First-principles data

reaction Ru(Me-amd)2(CO)* → Ru(Me-amd)(CO)* + Me-amd* on Ru(10-15), Me-amd: N,N'-dimethylacetamidinate / harmonic transition-state theory on rev-vdW-DF2 (remark: this method missed its lab check on barriers; the barrier may be too low, as DFT didn't follow the whole path) / base-10 logarithm of the forward reaction rate constant in s⁻¹ at 200 °C: 12.5 / base-10 logarithm of the forward reaction rate constant in s⁻¹ at 300 °C: 12.5 / base-10 logarithm of the forward reaction rate constant in s⁻¹ at 400 °C: 12.6 / common logarithm of the rate constant of the back reaction in s⁻¹ per site, at 300 °C and unit coverages: 5.6